Within HSEsol, cubic double perovskite strontium nickel tungstate is found to have a net magnetization of 0.20 μB/atom.
Within LDA, the titanium niobium nitride TiNbN$_{2}$ in C2/m is found to have a V/N of 9.7 Å³/atom.
Within r²SCAN, Pd$_{6}$GeSi$_{2}$ in P$\bar{6}$ (ε_[0001] = -1%, uniaxial) is found to have a V/N of 14.4 Å³/atom.
Within GGA-PBEsol, the indium aluminum phosphide InAl$_{5}$P$_{6}$ in P3m1 is found to have a direction-averaged hole mass m$_{h}$ (harmonic mean) of 0.387 m_e, a Voigt–Reuss–Hill shear modulus of 41.56 GPa, a Young's modulus (Voigt–Reuss–Hill average) of 106.8 GPa, an elastic stiffness constant C$_{11}$ of 143.6 GPa and an elastic stiffness constant C$_{12}$ of 58.65 GPa.
HfSnSSe$_{3}$ in P3m1 (+2% (0001) biaxial strain) was studied in PBE+D3(BJ), where its V/N equals 24.8 Å³/atom.
Zr3TiO8 in Amm2 (-1.5% uniaxial strain along [100]) was studied in GGA-PBE, where its a-axis lattice constant equals 3.528 Å, its unit-cell edge length b equals 7.198 Å, its cell length c equals 10.61 Å, its mass density equals 5.543 g/cm3, its average nearest-neighbour interatomic distance equals 2.011 Å and its shortest bond length from O to its first coordination sphere equals 1.949 Å.
Within rev-vdW-DF2, Sn$_{3}$S$_{2}$Se in C2/m (remark: doubtful: the gap is so narrow that the bands may be inverted) is found to have a direction-averaged hole mass m$_{h}$ (harmonic mean) of 0.108 m_e.
Ta2WCo9 in R3m was studied in GGA-PBE, where its mean density of states in a window of roughly ±0.4 eV centred on E$_{F}$ equals 0.939 states/eV per atom.
MgZnO2 in P3m1 (+1.5% uniaxial strain along [11-20]) was studied in GGA-PBEsol, where its ε$_{s}$ equals 7.7.
Ge$_{4}$Si in Imma was studied in GGA-PBEsol, where its maximum distance from Ge to its first-shell neighbors equals 2.451 Å.
Zn$_{2}$SeS in P$\bar{4}$m2 (+2% (001) biaxial strain) was studied in GGA-PBEsol, where its a-axis lattice constant equals 3.966 Å, its cell length c equals 5.363 Å, its mass density equals 4.761 g/cm3, its average nearest-neighbour interatomic distance equals 2.374 Å, its shortest bond length from Se to its first coordination sphere equals 2.435 Å and its maximum distance from Se to its first-shell neighbors equals 2.435 Å.
Within r²SCAN, a sheet of HfSeO (strained +2% along both in-plane axes) is found to have a lowest zone-centre optic mode frequency (negative when imaginary) of 125.3 cm-1.
Within GGA-PBE, lanthanum monosulfide in Fm$\bar{3}$m (with the lattice vectors of YS) is found to have a mean density of states in a window of roughly ±0.2 eV centred on E$_{F}$ of 0.463 states/eV per atom, a Fermi velocity averaged over the Fermi surface of 8.160 10⁵ m/s, an unscreened plasma energy averaged over polarisation directions of 6.588 eV and a ⟨ρλ⟩ (orientational average) of 9.903 10⁻¹⁶ Ω m².
BaCaHfZrO$_{6}$ in Pmmm was studied in GW (G0W0 from PBE), where its calculated lowest direct bandgap equals 5.130 eV.
Within PET-MAD-S 1.6+D3(BJ) (machine-learned potential), the scandium copper fluoride ScCuF$_{4}$ in R$\bar{3}$m is found to have a lowest zone-centre optic mode frequency (negative when imaginary) of 67.23 cm-1.
Within B3PW91, Ba2SeS in P4/mmm (+3.6% biaxial strain in the (001) plane) is found to have a calculated lowest direct bandgap of 3.388 eV.
Within PET-OMAD-S (machine-learned potential), Cd$_{2}$STe in P3m1 (-0.75% (0001) biaxial strain) is found to have a V/N of 29.0 Å³/atom.
Within MACE-MPA-0 (machine-learned potential), the strontium magnesium rhenium sulfide Sr$_{2}$MgReS$_{6}$ in Fm$\bar{3}$m (input cell with Fm-3m symmetry) is found to have a V/N of 22.4 Å³/atom.
Within GGA-PBE, InGaPSb in R3m (ε_[0001] = -0.8%, uniaxial) is found to have an a-axis lattice constant of 4.294 Å, a cell length c of 21.27 Å, a mass density of 4.945 g/cm3, an average nearest-neighbour interatomic distance of 2.590 Å, a shortest bond length from Ga to its first coordination sphere of 2.559 Å and a maximum distance from Ga to its first-shell neighbors of 2.681 Å.
Tl$_{6}$ClBr$_{5}$ in C2/m was studied in GGA-PBEsol (remark: doubtful), where its direction-averaged hole mass m$_{h}$ (harmonic mean) equals 0.320 m_e.
barium indium niobate in P4/mmm (under biaxial strain of +1% in the (001) plane, other dimensions fixed) was studied in GGA-PBE, where its average nearest-neighbour interatomic distance equals 2.213 Å, its shortest bond length from In to its first coordination sphere equals 2.106 Å and its maximum distance from In to its first-shell neighbors equals 2.323 Å.
Within GGA-PBE, the barium magnesium iridium oxide Ba$_{2}$MgIrO$_{6}$ in Fm$\bar{3}$m (under 10 GPa pressure) (remark: not the ground state) is found to have a V/N of 12.7 Å³/atom.
Within GGA-PBEsol, SrSbO$_{3}$ in Pm$\bar{3}$m is found to have a mean density of states in a window of roughly ±0.2 eV centred on E$_{F}$ of 0.141 states/eV per atom.
Within CHGNet 0.3.0+D3(BJ) (machine-learned potential), Zr$_{2}$SnSiO$_{8}$ in I$\bar{4}$m2 is found to have a V/N of 12.4 Å³/atom.